DFT results

[DFT (LDA)] Y6InAlN8 [P-42m, No. 111]: hole effective mass mh* harmonically averaged over directions = 1.532 m_0
[vdW-DF-cx] LaYAl2O6 [R32], +2.4% uniaxial strain along [0001], other dimensions held: hole effective mass mh* harmonically averaged over directions = 1.661 m_0
[RPBE] Ta2O5 [Cmmm]: hole effective mass mh* harmonically averaged over directions = 2.160 m_0
[DFT-PBE] Sr2HfZrO6 [Amm2, No. 38] (remark: doubtful): hole effective mass mh* harmonically averaged over directions = 1.348 m_0
[vdW-DF] GaBN2 [P-62m, No. 189], 2 GPa: hole effective mass mh* harmonically averaged over directions = 1.184 m_0
[DFT-PBEsol] WMo2S6 [P3m1, No. 156], +1% strain applied along the [11-20] axis: hole effective mass mh* harmonically averaged over directions = 0.639 m_0
[DFT (LDA)] Al4PAsSb2 [I-4, No. 82]: hole effective mass mh* harmonically averaged over directions = 0.248 m_0, G_VRH = 36.06 GPa, Hill Young's modulus EH = 91.91 GPa, elastic constant C11 = 100.9 GPa, elastic constant C12 = 51.19 GPa
[DFT-PBEsol] Hf2SnO6 [P-3m1, No. 164], 2.5 GPa: hole effective mass mh* harmonically averaged over directions = 0.969 m_0
[SCAN] ScGe2SbSe5 [P3m1, No. 156]: hole effective mass mh* harmonically averaged over directions = 0.505 m_0
[DFT (LDA)] W4Se5Te3 [P3m1, No. 156]: hole effective mass mh* harmonically averaged over directions = 0.988 m_0
[DFT-r2SCAN] MgSnTa2O8 [Amm2, No. 38], +1% (010) biaxial strain, out-of-plane dimension fixed: hole effective mass mh* harmonically averaged over directions = 1.532 m_0
[PBE+D3(BJ)-ATM] BaSrHf2O6 [P4/mmm, No. 123], +2% strain applied along the [010] axis (remark: doubtful): hole effective mass mh* harmonically averaged over directions = 1.326 m_0